Simulation summary

- Al(EtCp)(CH3)2 adsorbed on Al-terminated Ni2Al3(10-11): r2SCAN+rVV10//rev-vdW-DF2 (remark: the same calculation in rev-vdW-DF2 missed its lab check on binding energies; an adsorbate's ring lies on the surface, and has nearly left its metal) ΔG$_{ads}$ (harmonic approximation, 200 °C, 10 Pa) -0.68 eV, ΔG$_{ads}$ (harmonic approximation, 300 °C, 10 Pa) -0.38 eV, ΔG$_{ads}$ (harmonic approximation, 400 °C, 10 Pa) -0.08 eV
- Y/P co-substituted rutile TiO$_{2}$ (1 Y and 1 P per 16 f.u., each replacing one Ti), lowest arrangement found, stress-free, space group P1: r2SCAN+rVV10 (remark: not checked against measurements; the rutile cell can't hold a distortion that may lower it) O contribution to the valence band maximum 0.97, relative contribution of Ti orbitals to the CB edge 0.94, relative contribution of O orbitals to the CB edge 0.06
- zircon-type HfSiO$_{4}$, antisite silicon on the hafnium sublattice neighboring titanium substituting for hafnium, charge 0, atom: Si with 5 O at 1.72 to 1.91 Å and 1 Si at 2.55 Å, part of the defect: HSE06 ΔSCF on r2SCAN geometries (remark: such values missed their lab check; the frozen core may make Si's shifts 10 to 20% too large) binding-energy shift of the Si 2p photoemission peak from its position in the defect-free material 2.42 eV
- amorphous In-Zn oxide (In:Zn = 5:1), In atom (bonded to 5 O; 3.48 Å from the defect) at an O vacancy (charge 0; the missing O was bonded to 3 In; nearest metals In at 1.7 Å, In at 1.8 Å, In at 2.1 Å, In at 3.5 Å and In at 3.8 Å): r2SCAN meta-GGA (remark: such values missed their lab check, which had only other elements; a learned potential made the glass; it may ionize in a larger cell) QCC C_Q for In-115 -422 MHz, η (EFG) 0.37